First-principles data

1. RbMgP in P4/nmm: SCAN+rVV10 reciprocal of the direction-averaged inverse hole effective mass 0.754 m0